First-principles data

[one-shot HSE06 on r2SCAN+rVV10 orbitals and geometries] β-Ga2O3 film (C2/m phase, (001) orientation, free-standing, 6 cation layers), 2 NH3 adsorbed per side per 37 Å², (2×1) surface unit cell, indices of the 12.2 × 3.0 × 5.8 Å bulk cell (remark: not checked against measurements; sensitive to the arrangement of H): ionisation energy minus that of the adsorbate-free film (taken from the bulk valence band edge, mean of both sides) = -3.36 eV
[one-shot HSE06 on r2SCAN+rVV10 orbitals and geometries] a free-standing (011) film of 8 cation layers cut from monoclinic (P21/c) Hf0.5Zr0.5O2, Hf and Zr in alternate planes, with 1 × (O replaced by NH) on each face per 38 Å² cell (remark: not checked against measurements; sensitive to the arrangement of H): ionisation energy minus that of the adsorbate-free film (taken from the bulk valence band edge, mean of both sides) = 0.05 eV
[one-shot HSE06 on r2SCAN+rVV10 orbitals and geometries] freestanding (110)-oriented film of rocksalt MgO (Fm-3m, 10 cation layers thick), cell: 2×2, cell area: 50 Å², HF uptake: 2 per face per cell (remark: not checked against measurements; sensitive to the arrangement of H): ionisation energy minus that of the adsorbate-free film (taken from the bulk valence band edge, mean of both sides) = 1.29 eV
[one-shot HSE06 on r2SCAN+rVV10 orbitals and geometries] free-standing (101) slab of polar orthorhombic (Pca21) HfO2 with 8 cation layers, polar axis [001], HF-covered surfaces (3 HF/36 Å² each) (remark: not checked against measurements; it may have no barrier to the lower form; sensitive to the arrangement of H; only metastable): ionisation energy minus that of the adsorbate-free film (taken from the bulk valence band edge, mean of both sides) = 0.80 eV
[one-shot HSE06 on r2SCAN+rVV10 orbitals and geometries] free-standing (101) slab of polar orthorhombic (Pca21) ZrO2 with 8 cation layers, polar axis along c, 3 H2O adsorbed on each surface and 1 H⁺ transferred from the positive to the negative surface per 37 Å² cell (remark: not checked against measurements; sensitive to the arrangement of H): ionisation energy minus that of the adsorbate-free film (taken from the bulk valence band edge, mean of both sides) = -1.19 eV
[one-shot HSE06 on r2SCAN+rVV10 orbitals and geometries] a free-standing (100) film of 6 cation layers cut from rutile (P42/mnm) SnO2, 2×1 cell, with 2 × (O replaced by NH) on each face per 30 Å² cell (remark: not checked against measurements; sensitive to the arrangement of H): ionisation energy minus that of the adsorbate-free film (taken from the bulk valence band edge, mean of both sides) = -1.67 eV
[one-shot HSE06 on r2SCAN+rVV10 orbitals and geometries] freestanding anatase (I41/amd) TiO2 (001) slab with 6 cation layers, cell: 2×2, cell area: 57 Å², H2O uptake: 6 per face per cell (remark: not checked against measurements; some molecules are loosely bound and turn easily; sensitive to the arrangement of H): ionisation energy minus that of the adsorbate-free film (taken from the bulk valence band edge, mean of both sides) = -0.92 eV
[one-shot HSE06 on r2SCAN+rVV10 orbitals and geometries] free-standing wurtzite (P6_3mc) ZnO(10-10) slab with 6 cation layers, cell: 2×1, cell area: 34 Å², H2O uptake: 2 per face per cell (remark: not checked against measurements; sensitive to the arrangement of H): ionisation energy minus that of the adsorbate-free film (taken from the bulk valence band edge, mean of both sides) = -0.49 eV
[one-shot HSE06 on r2SCAN+rVV10 orbitals and geometries] free-standing wurtzite (P6_3mc) AlN(11-20) slab with 10 cation layers, adsorbate density 1 HF/27 Å² on each face (remark: not checked against measurements; sensitive to the arrangement of H): ionisation energy minus that of the adsorbate-free film (taken from the bulk valence band edge, mean of both sides) = 1.09 eV
[one-shot HSE06 on r2SCAN+rVV10 orbitals and geometries] unsupported 8-cation-layer slab model of the (0001) surface of α-Al2O3 (corundum, R-3c), O exchanged for NH on both surfaces at 1 per 20 Å² each, indexed to lattice parameters 4.8, 4.8 and 13.0 Å (remark: not checked against measurements; sensitive to the arrangement of H): ionisation energy minus that of the adsorbate-free film (taken from the bulk valence band edge, mean of both sides) = -0.40 eV
[one-shot HSE06 on r2SCAN+rVV10 orbitals and geometries] freestanding (110) film of cubic-phase CeO2 (fluorite, space group Fm-3m) with a thickness of 8 cation layers, adsorbate density 2 HF/42 Å² on each face (remark: not checked against measurements; sensitive to the arrangement of H): ionisation energy minus that of the adsorbate-free film (taken from the bulk valence band edge, mean of both sides) = 2.24 eV